DFT results

With HSE06, we obtain for W on Zn's site with added H near the interface of amorphous HfO2 on amorphous InGaZn4O7 (2.7 Å into the amorphous InGaZn4O7 from interface 1) (remark: one site in one model; its depth differs with its charge; this method missed its lab check) a one third of the trace of the 183W hyperfine tensor A, atom with the most spin, charge state +4 of 26.7 MHz.
With HSE06+D3(BJ), we obtain for tungsten on the hafnium site near the a-HfO2/1L-WS2 interface (2.8 Å into the amorphous HfO2 from interface 1, at a site bonded to 6 O) (remark: one site in one model; this method missed its lab check) a one third of the trace of the 183W hyperfine tensor A, atom with the most spin, charge state +1 of -142.6 MHz.